{"formula": "GaSb", "case": "Ca migration by the interstitial mechanism, zinc-blende, charge +2", "xc": "RPA+ on HSE06's orbitals", "migration energy for three-dimensional diffusion [eV]": 1.49}
{"formula": "Ni3Mo2O11Se(010) surface", "sg": "P-1", "case": "Ni3O8 termination above 2 Mo", "xc": "r2SCAN+U", "outward relaxation of surface Ni atoms relative to the slab center [angstrom]": -0.03}
{"formula": "Ba2Ag2CoO2Se2", "sg": "I4/mmm", "case": "(105) surface, ending in half a plane of O over Ag", "xc": "DFT-r2SCAN", "μ_loc (topmost Co atoms) [μB]": 2.18}
{"formula": "NaCl-type CdS", "case": "P_S center, in the growth environment that most promotes this defect", "xc": "r2SCAN with HSE06 band edges", "defect formation energy at the valence band maximum (q = +3) [eV]": -0.96, "defect formation energy at the valence band maximum (q = 0) [eV]": 1.32, "defect formation energy at the valence band maximum (q = -1) [eV]": 2.20}
{"formula": "BaZnBO3F", "sg": "P-6", "case": "v_B center, in the growth environment that most promotes this defect", "xc": "r2SCAN with HSE06 band edges", "remark": "further charges may be stable", "energy of defect formation with the Fermi level at the gap centre [eV]": 4.63}
{"formula": "Pb2CuO(PO4)(SO4)", "sg": "P21/m", "case": "O vacancy, site 2e at 0.11 0.25 0.58", "xc": "r2SCAN with HSE06 band edges", "remark": "further charges may be stable", "unpaired electron number in the q = +2 state": 0.00, "unpaired electron number in the q = +1 state": 1}
{"formula": "VNiP", "sg": "Pnma", "case": "Ni migration by the interstitial mechanism, path: the easiest", "xc": "r2SCAN on a learned potential's paths", "diffusion barrier [eV]": 0.69}
{"formula": "BiYO3", "sg": "R3c", "case": "v_O center", "xc": "DD-RSH-CAM", "remark": "further charges may be stable", "(2+/0) defect level above the top of the valence band [eV]": 2.89, "(2+/0) defect level below the bottom of the conduction band [eV]": 2.17}
{"formula": "BaMg3(CO3)4", "sg": "R32", "case": "N on O's site, site 9e at 0.59 0 0.5", "xc": "r2SCAN with HSE06 band edges", "ZPL (e⁻ capture at q = 0) [eV]": 4.22, "lattice relaxation energy for electron capture by the 0 charge state [eV]": 1.45, "average phonon energy ⟨ħω⟩ for electron trapping at a defect of charge 0 [meV]": 95, "classical activation energy for non-radiative electron capture by a centre of charge 0 [eV]": 1.32, "free-to-bound emission peak (radiative electron capture, initial q = 0) [eV]": 2.77, "FWHM at 300 K of the luminescence from electron capture by a centre of charge 0 [eV]": 0.90}
{"formula": "RhAsS(001) surface", "sg": "Pca2_1", "case": "S termination above Rh, from the bulk band edges", "xc": "DFT-r2SCAN", "electron affinity [eV]": 4.3}
{"formula": "NbLaCa2O6", "sg": "R3", "case": "La_Ca center, site 3a: 0 0 0", "xc": "DFT-HSE06", "(+/0) defect level above the top of the valence band [eV]": 4.49, "(+/0) defect level below the bottom of the conduction band [eV]": 0.83}
{"formula": "Sr3O(CO4)", "sg": "I4/mcm", "case": "Ba on Sr's site, site 4a at 0 0 0.25, in the growth that favours it most", "xc": "r2SCAN with HSE06 band edges", "remark": "further charges may be stable", "defect formation energy at the valence band maximum (q = 0) [eV]": 0.45, "defect formation energy at the valence band maximum (q = -2) [eV]": 13.12}
{"formula": "ThNI", "sg": "P4/nmm", "case": "Nb_Th center", "xc": "r2SCAN+rVV10 with HSE06 band edges", "ZPL (e⁻ capture at q = +1) [eV]": 1.90, "lattice relaxation energy for electron capture by the +1 charge state [eV]": 0.47, "average phonon energy ⟨ħω⟩ for electron trapping at a defect of charge +1 [meV]": 64, "classical activation energy for non-radiative electron capture by a centre of charge +1 [eV]": 1.07, "free-to-bound emission peak (radiative electron capture, initial q = +1) [eV]": 1.43, "FWHM at 300 K of the luminescence from electron capture by a centre of charge +1 [eV]": 0.45}
{"formula": "fluorite-type ThO2", "case": "migration of the Th vacancy, q=-4", "xc": "DFT-HSE06", "remark": "not checked against measurements", "E_mig for a single NN jump of 3.96 Å [eV]": 5.24}
{"formula": "bixbyite In2O3", "case": "H_i–Ge_In pair", "xc": "PBE0", "association energy (Ge_In (q = +1) + H_i (q = +1) ⇌ (Ge_In-H_i) (q = +2), > 0 is attractive) [eV]": -0.14}
{"formula": "Ca3SiO", "sg": "Pnma", "case": "H_i center", "xc": "r2SCAN with HSE06 band edges", "remark": "further charges may be stable", "(+/-) defect level above the top of the valence band [eV]": 0.58, "(+/-) defect level below the bottom of the conduction band [eV]": 0.04}